First-principles data

1. Cu3Au-type Ni3Pt: PBE (remark: doubtful: it includes the strain energy of another functional's geometry) mixing energy relative to Ni and Pt in the Fm-3m structure -69.22 meV per atom